Task: estimate the DFT (PBEsol) result for the triangular-microfaceted close-packed step (B step) between Ti-terminated (111) terraces of cubic N1 Ti1 (Fm3̄m) (step one layer high on the unreconstructed (332) vicinal surface (terrace width 13.8 Å), edge termination lowest in PBEsol energy at midway μ, least-coordinated atom Ti, 3-fold, N-rich by 0.67 atoms per period relative to bulk and terrace stoichiometry).
Answer: reduction in step energy per period due to relaxation 382 meV, number of missing neighbors within 2.53 Å per step period, in excess of those of the terraces 0.00, translational period parallel to the ledge 2.98 Å and ledge height 2.43 Å